First-principles data

PtBi/Si(001) Schottky junction by r2SCAN -> specific interfacial energy 0.01 J/m^2
IrO2 on AlGaN2(10-10) by r2SCAN -> specific interfacial energy 0.01 J/m^2